Calculated properties

Task: estimate the r2SCAN+rVV10 result for the reaction Ru(EtCp)(NC4H4) → C11H12NRu* + H* (by C-H scission, with the H going to the surface's N; Ru(EtCp)(NC4H4) = (ethylcyclopentadienyl)(pyrrolyl)ruthenium) on bare TiN(100) surface (surface cell area 1.16 nm²).
Answer: bond distance of the new H-N bond in the final state 1.03 angstrom